Crystal; Symmetry; System; Method; Remark; Result
stannite CuInS4Zn2; I-42m; temperature: 300, mass of: S, mass: 79.0; Boltzmann equation in the hybrid HSE06, with S's mass set to 79; -; "average κ_L at 300 K (HSE06 BTE, one element's mass modified) 9.06 W m-1 K-1; κ_L along the highest-κ_L direction with one element's mass modified (BTE, HSE06, 300 K) 9.09 W m-1 K-1; lowest directional κ_L at 300 K from the HSE06 phonon Boltzmann transport equation with one element's mass modified 9.01 W m-1 K-1; κ_ph along the most conductive direction divided by κ_ph along the least conductive at 300 K (Peierls–Boltzmann equation, HSE06, one element's mass artificially changed) 1.01; average κ_L without isotope scattering at 300 K (HSE06 BTE, one element's mass modified) 9.14 W m-1 K-1; average phonon linewidth-to-frequency ratio at 300 K from the HSE06 Boltzmann transport equation with the mass of one element altered 1.55 %"
chalcopyrite LiInTe2; I-42d; temperature: 300, mass of: Li, mass: 107.9; Boltzmann equation in the hybrid HSE06, with Li's mass set to 107.9; -; "average κ_L at 300 K (HSE06 BTE, one element's mass modified) 2.86 W m-1 K-1; κ_L along the highest-κ_L direction with one element's mass modified (BTE, HSE06, 300 K) 3.37 W m-1 K-1; lowest directional κ_L at 300 K from the HSE06 phonon Boltzmann transport equation with one element's mass modified 2.60 W m-1 K-1; κ_ph along the most conductive direction divided by κ_ph along the least conductive at 300 K (Peierls–Boltzmann equation, HSE06, one element's mass artificially changed) 1.29; average κ_L without isotope scattering at 300 K (HSE06 BTE, one element's mass modified) 2.91 W m-1 K-1; average phonon linewidth-to-frequency ratio at 300 K from the HSE06 Boltzmann transport equation with the mass of one element altered 1.55 %"
cubic pyrochlore yttrium pyrogermanate; -; temperature: 300, grain: 20, mass of: O, mass: 69.5; Boltzmann equation in the hybrid HSE06, with O's mass set to 69.5; -; "average κ_L at 300 K (HSE06 BTE, one element's mass modified) 5.34 W m-1 K-1; κ_L along the highest-κ_L direction with one element's mass modified (BTE, HSE06, 300 K) 5.34 W m-1 K-1; lowest directional κ_L at 300 K from the HSE06 phonon Boltzmann transport equation with one element's mass modified 5.34 W m-1 K-1; κ_ph along the most conductive direction divided by κ_ph along the least conductive at 300 K (Peierls–Boltzmann equation, HSE06, one element's mass artificially changed) 1.00; average κ_L without isotope scattering at 300 K (HSE06 BTE, one element's mass modified) 5.39 W m-1 K-1; average phonon linewidth-to-frequency ratio at 300 K from the HSE06 Boltzmann transport equation with the mass of one element altered 1.85 %"
CuHf4N2; Cmcm; temperature: 300, grain: 20, mass of: N, mass: 56.0; Boltzmann equation in the hybrid HSE06, with N's mass set to 56; "without scattering by electrons; metallic, and in good metals electrons carry most of the heat; the lattice part leaves out scattering by electrons, so may be too high"; "average κ_L at 300 K (HSE06 BTE, one element's mass modified) 11.77 W m-1 K-1; κ_L along the highest-κ_L direction with one element's mass modified (BTE, HSE06, 300 K) 14.85 W m-1 K-1; lowest directional κ_L at 300 K from the HSE06 phonon Boltzmann transport equation with one element's mass modified 9.77 W m-1 K-1; κ_ph along the most conductive direction divided by κ_ph along the least conductive at 300 K (Peierls–Boltzmann equation, HSE06, one element's mass artificially changed) 1.52; average κ_L without isotope scattering at 300 K (HSE06 BTE, one element's mass modified) 11.89 W m-1 K-1; a-axis lattice thermal conductivity at 300 K (BTE, HSE06, atomic mass of one element modified) 14.85 W m-1 K-1"
CdCu2SSe3Sn; Cm; temperature: 300, mass of: Se, mass: 32.1; Boltzmann equation in the hybrid HSE06, with Se's mass set to 32.1; -; "average κ_L at 300 K (HSE06 BTE, one element's mass modified) 5.93 W m-1 K-1; κ_L along the highest-κ_L direction with one element's mass modified (BTE, HSE06, 300 K) 6.46 W m-1 K-1; lowest directional κ_L at 300 K from the HSE06 phonon Boltzmann transport equation with one element's mass modified 5.46 W m-1 K-1; κ_ph along the most conductive direction divided by κ_ph along the least conductive at 300 K (Peierls–Boltzmann equation, HSE06, one element's mass artificially changed) 1.18; average κ_L without isotope scattering at 300 K (HSE06 BTE, one element's mass modified) 6.01 W m-1 K-1; average phonon linewidth-to-frequency ratio at 300 K from the HSE06 Boltzmann transport equation with the mass of one element altered 2.12 %"
lanthanum cobalt oxyphosphide (LaCoPO); P4/nmm; temperature: 300, mass of: O, mass: 64.0; Boltzmann equation in the hybrid HSE06, with O's mass set to 64; "without scattering by electrons or spins, k-mesh untested; metallic, and in good metals electrons carry most of the heat; the lattice part leaves out scattering by electrons, so may be too high"; "average κ_L at 300 K (HSE06 BTE, one element's mass modified) 14.72 W m-1 K-1; κ_L along the highest-κ_L direction with one element's mass modified (BTE, HSE06, 300 K) 19.70 W m-1 K-1; lowest directional κ_L at 300 K from the HSE06 phonon Boltzmann transport equation with one element's mass modified 4.77 W m-1 K-1; κ_ph along the most conductive direction divided by κ_ph along the least conductive at 300 K (Peierls–Boltzmann equation, HSE06, one element's mass artificially changed) 4.13; average κ_L without isotope scattering at 300 K (HSE06 BTE, one element's mass modified) 14.75 W m-1 K-1; a-axis lattice thermal conductivity at 300 K (BTE, HSE06, atomic mass of one element modified) 19.70 W m-1 K-1"
Li2MgGeS4; I-4; temperature: 300, mass of: Li, mass: 107.9; Boltzmann equation in the hybrid HSE06, with Li's mass set to 107.9; -; "average κ_L at 300 K (HSE06 BTE, one element's mass modified) 3.37 W m-1 K-1; κ_L along the highest-κ_L direction with one element's mass modified (BTE, HSE06, 300 K) 3.61 W m-1 K-1; lowest directional κ_L at 300 K from the HSE06 phonon Boltzmann transport equation with one element's mass modified 3.26 W m-1 K-1; κ_ph along the most conductive direction divided by κ_ph along the least conductive at 300 K (Peierls–Boltzmann equation, HSE06, one element's mass artificially changed) 1.11; average κ_L without isotope scattering at 300 K (HSE06 BTE, one element's mass modified) 3.48 W m-1 K-1; average phonon linewidth-to-frequency ratio at 300 K from the HSE06 Boltzmann transport equation with the mass of one element altered 2.20 %"
iron trigallide (FeGa3); P4_2/mnm; temperature: 300, mass of: Fe, mass: 300.0; Boltzmann equation in the hybrid HSE06, with Fe's mass set to 300; -; "average κ_L at 300 K (HSE06 BTE, one element's mass modified) 5.61 W m-1 K-1; κ_L along the highest-κ_L direction with one element's mass modified (BTE, HSE06, 300 K) 5.96 W m-1 K-1; lowest directional κ_L at 300 K from the HSE06 phonon Boltzmann transport equation with one element's mass modified 4.89 W m-1 K-1; κ_ph along the most conductive direction divided by κ_ph along the least conductive at 300 K (Peierls–Boltzmann equation, HSE06, one element's mass artificially changed) 1.22; average κ_L without isotope scattering at 300 K (HSE06 BTE, one element's mass modified) 5.66 W m-1 K-1; average phonon linewidth-to-frequency ratio at 300 K from the HSE06 Boltzmann transport equation with the mass of one element altered 1.30 %"